PdAg2 (P-3m1), using the PdZn2 cell parameters | r²SCAN (remark: without LO-TO splitting) | highest-frequency Γ mode without LO–TO splitting 263 cm-1